Formula  Space group  System  Theory  Remark  Result
CdPbSSe  Pmm2  on the lattice of PbMgSSe  AM05  -  calculated electronic band gap 0.00 eV
ordered Ga0.75Al0.25N  P-43m  -0.5% uniaxial strain along [111]  DFT-PBEsol  -  lattice parameter a 4.461 Å; ρ 5.463 g cm⁻³; average nearest-neighbor distance 1.911 Å; shortest Ga–neighbor distance in the first coordination shell 1.942 Å; maximum first-shell Ga–neighbour separation r_max 1.946 Å; average Poisson strain 0.089 %
Co6GeSi  P4/mmm  -  RPBE  -  electronic density of states near the Fermi level (within about 0.2 eV) 1.474 states/eV per atom; electron spin polarization in an energy window around EF -74.99 %; maximum local spin moment 1.109 Bohr magnetons
Ni3Pd3CoMn  P-4m2  -1.5% biaxial strain in the (100) plane  DFT-PBEsol  -  cell volume per atom 12.3 A^3/atom
SnBi2CrO6  R3  -  DFT-PBEsol  -  electronic density of states near the Fermi level (within about 0.2 eV) 0.236 states/eV per atom; electron spin polarization in an energy window around EF -19.80 %; maximum local spin moment 2.861 Bohr magnetons
Al2Ge4O11  P-1  +1% uniaxial strain along [010]  r2SCAN+D3(BJ)  -  calculated electronic band gap 2.90 eV
SrCu2As2  P-3m1  -  PET-OMAD-S (machine-learned potential)  -  E_form -0.41 eV/atom
Sn2ScSrSi2  Amm2  -1% biaxial strain in the (001) plane  PET-OMat-S (machine-learned potential)  -  cell volume per atom 23.6 A^3/atom
CuNi3Sn2Bi  Cm  -2% uniaxial strain along [001]  PET-OMat-S (machine-learned potential)  -  strain-induced change in total energy 1.494 meV atom⁻¹; σ (uniaxial, tension positive) -1.425 GPa
Pb2ZrSnO6  Cm  -1.2% biaxial strain in the (001) plane  DFT-PBEsol  -  CBM effective mass 0.34 m_e
Cu3RuW2Ti2  I4mm  -  vdW-DF  -  E_form 0.02 eV/atom
AlTlAs2  P4/mmm  at 4.5 GPa  DFT-PBEsol  doubtful  electronic density of states near the Fermi level (within about 0.2 eV) 0.352 states/eV per atom
ordered AlSe0.75S0.25  P3m1  -  HSE06@PBE  -  calculated electronic band gap 1.82 eV
Ca4SeTe3  P-4m2  -  WC  -  CBM effective mass 0.27 m_e
Sn3PtTe8  C2/m  -  PBE+D3(BJ)  -  E_form -0.21 eV/atom
ordered Cd0.75Zn0.25S0.375Se0.625  R3m  -  DFT-PBEsol  -  E_form -0.48 eV/atom